Task: estimate the PBEsol on r²SCAN geometries result for Sn_i in amorphous Ni50Ta50 (relaxed from the largest voids, mean over sites) (remark: not checked against measurements; a learned potential made the glass).
Answer: E_sol vs. bulk Sn 0.73 eV

Task: estimate the PBE0-D3(BJ) on r²SCAN+rVV10 geometries result for the reaction Ti-O + NH3 → Ti-NH2 + H-O of one molecule with one Ti-O bond in amorphous-phase SrTiO3 (at one 1.77 Å bond picked for a low transition state, with the attacked Ti bonded to 5 O, and the leaving O to 1 Ti and 3 Sr at angles of 91°, 100° and 147° to the bond) (remark: barely checked against measurements; a learned potential made the glass; other bonds change too; probably about 0.2 eV too low, to judge by coupled cluster on molecules; the search is unsure in glasses with a metal; includes the molecule's move from another atom, where it may react more easily; the attacked bond doesn't fully break).
Answer: activation energy relative to the molecule's lowest-energy state next to the bond 0.35 eV

Task: estimate the DD-r²SCAN result for Fe on La's site in hexagonal La2O3 (space group P-3m1) (net spin 4 μB at charge -1 and 3 μB at charge -2) (remark: it has rearranged away from the named sites; the host also self-traps holes; such values missed their lab check).
Answer: vertical emission energy for recombination of a valence band hole with the defect in charge state -2 3.25 eV

Q: What does r²SCAN+rVV10 give for an ordinary Al–O bond near the interface between the Al2O3 film and the As-terminated In0.5Ga0.5As(001) surface (1.7 Å into the amorphous Al2O3 from interface 1, the upper As-terminated (001) face of In0.5Ga0.5As against Al2O3, total charge 0, reaction: Al-O + H2 → Al-H + H-O) (remark: one path at one site in one model; may include a change elsewhere in the stack; not checked against measurements)?
A: The formation energy of the initial state from the neutral site and gas-phase H2 is 0.73 eV, the E_TS − E(site⁰) − E(H2, gas) is 1.69 eV and the final-state energy, E_FS, with the bare neutral site and H2 in the gas phase as the energy zero is 0.17 eV.

Q: What does HSE06 (partly with r²SCAN force constants) + T-matrix and Boltzmann transport give for the point defect Br_C in 3C-carborundum (space group F-43m) (charge +1, no free-carrier scattering, 1e20 defects/cm³) (remark: the same calculation in r2SCAN missed its lab check on dopants that give free carriers; the defect's scattering is probably a little low; may not be converged in the phonon mesh; from a small supercell, whose images affect the defect strongly)?
A: The lattice thermal conductivity κ_L at 300 K including only the force-constant perturbation of the defect is 273 W/m-K.

Task: estimate the PBEsol result for Mo diffusion along the (21-31) twin boundary in hcp Ru (remark: the same calculation in r2SCAN missed its lab check).
Answer: diffusion activation energy along [-12-1-3], including any defect formation 3.13 eV, activation energy including any defect formation (in the plane, perpendicular to [-12-1-3]) 3.53 eV, minimum activation energy over directions, referenced to bulk diffusion -2.42 eV and activation energy in the easiest direction minus the bulk value, plus the segregation energy -2.75 eV

Task: estimate the HSE06 (relaxed in HSE06) result for O_i in amorphous In2O3 (Fermi level at the conduction band minimum, against ½O2) (remark: a learned potential made the glass; not checked against measurements, and a related check on crystals missed).
Answer: standard deviation of the defect formation energy across sites (q = -1) 0.30 eV and standard deviation of the defect formation energy across sites (q = -2) 0.30 eV

Q: What does HSE06 on r²SCAN geometries give for an O atom (bonded to 2 In and 1 Zn at 1.92 to 2.12 Å) in a-In-Zn-O (cation ratio In:Zn = 1:1) (defect-free, quenched sample 6) (remark: such values missed their lab check; a learned potential made the glass)?
A: The oxygen-17 quadrupolar coupling C_Q is 4.00 MHz.

Task: estimate the HSE06 result for C on O's site next to La on Hf's site in monoclinic HfO2 (space group P21/c) (on the O site with 4 Hf neighbours at a mean 2.20 Å, net spin 0 μB at charge -1 and 1 μB at charge -2, in a metastable form at charge -1) (remark: a lower electronic state was found).
Answer: ε(-1/-2) − E_v 2.67 eV and E_c − ε(-1/-2) 3.05 eV

Q: What does HSE06 on r²SCAN geometries give for a Zn atom (neighbours O at 1.85, 1.95 and 2.01 Å; nearest metal In at 2.99 Å; 2.25 Å from the defect) at an O vacancy with one H 3.1 Å away (charge 0; as H on metal; the missing O was bonded to 1 In, 1 Ga and 1 Zn; the metals nearest to the vacant site are In at 1.7 Å, Zn at 2.2 Å, Zn at 3.2 Å, In at 3.4 Å and Ga at 3.4 Å) in a-InGaZnO4 at a low density of 4.75 g/cm³ (remark: a learned potential made the glass; this form is never the stable one in HSE06)?
A: The s-orbital spin population in the atom's PAW sphere is 0.002 electrons, the p-projected spin density integrated over the atomic PAW sphere is 0.004 electrons and the spin-up minus spin-down d occupation in the atom's PAW sphere is 0.004 electrons.

Q: What does harmonic transition-state theory on RPBE//rev-vdW-DF2 give for H transfer to the surface (AlH(CH3)2* → Al(CH3)2* + H*) on the Al-terminated Al3Ti(110) slab with a preadsorbed I layer of 6.4 atoms nm⁻² (1.4 nm² cell) (remark: the surface itself rearranges; the layer rearranges into a lower form than its reference; an adsorbed state may be short-lived; the layer has a lower arrangement that the search missed; the barrier may be far too high, as the path may not begin at the reactant's lowest pose; counts from the reactant's rearranged layer; the top may be too high, as its layer is in a higher form than the reactant's)?
A: The decadic logarithm of the forward rate coefficient in s⁻¹ at 200 °C is 7.3, the decadic logarithm of the forward rate coefficient in s⁻¹ at 300 °C is 8.1 and the decadic logarithm of the forward rate coefficient in s⁻¹ at 400 °C is 8.7.

Task: estimate the HSE06 result for the point defect Au_Ga in wurtzite gallium mononitride (space group P63mc) (charge +1, spin 3/2, about C3v symmetry, nucleus: Ga with 4 N at 1.94 to 1.96 Å, 3.23 Å from the atom with the most spin, mean of 3 alike).
Answer: C_Q(⁶⁹Ga) 11.6 MHz, quadrupolar asymmetry parameter η_Q 0.11, net unpaired spin inside the atomic Voronoi polyhedron 0.002 electrons, s-orbital spin population in the atom's PAW sphere -0.003 electrons, p-projected spin magnetization within the atom's PAW sphere -0.002 electrons and atomic d spin population ρ_d (PAW sphere) 0.006 electrons